DFT results

r²SCAN with half a core hole gives the mean spectrum of 8 random O atoms in low-density non-crystalline InGaZnO4 (mass density 4.75 g/cm³) (melt-quench model no. 5, without defects, 1 eV smearing, energy calibration from the experimental ZnO peak position) (remark: not checked against measurements; a learned potential made the glass) an O K-edge XANES peak cross-section (only peak) of 1.18 Mb. r²SCAN with a full core hole predicts that an O atom (neighbours In at 2.16 Å (which has 5 O), In at 2.21 Å (6 O), In at 2.22 Å (6 O), In at 2.31 Å (5 O)) in amorphous ternary oxide containing indium and gallium in a mole ratio of 2 to 1 (melt-quench model no. 3, without defects, 1 eV smearing, energy calibration from the experimental ZnO peak position) (remark: not checked against measurements; a learned potential made the glass) has an O K-edge absorption cross section at the 1st of 3 peaks of 1.51 Mb, an oxygen K-edge photoabsorption cross section at peak 2 of 3 of 0.72 Mb and a peak absorption cross section σ_peak at the oxygen K edge (3rd peak out of 3) of 0.34 Mb. r²SCAN with a full core hole gives an O atom (neighbours Ga at 1.80 Å (which has 4 O), Ga at 1.85 Å (4 O), Ga at 1.93 Å (5 O)) in a-InGaZnO (In:Ga:Zn = 1:4:1) (melt-quench model no. 7, without defects, 1 eV smearing, energy calibration from the experimental ZnO peak position) (remark: not checked against measurements; a learned potential made the glass) an O K-edge absorption cross section at the 1st of 2 peaks of 1.36 Mb and an oxygen K-edge photoabsorption cross section at peak 2 of 2 of 0.49 Mb. LAK with a full core hole on r²SCAN geometries predicts that an O atom (neighbours Zn at 1.92 Å (which has 4 O), Ga at 1.92 Å (4 O), Ga at 1.97 Å (5 O), In at 2.28 Å (6 O)) in a-InGaZnO (In:Ga:Zn = 2:3:1) (melt-quench model no. 6, without defects, 1 eV smearing, energy calibration from the experimental ZnO peak position) (remark: not checked against measurements; a learned potential made the glass) has an O K-edge absorption cross section at the 1st of 2 peaks of 1.44 Mb and an oxygen K-edge photoabsorption cross section at peak 2 of 2 of 0.57 Mb.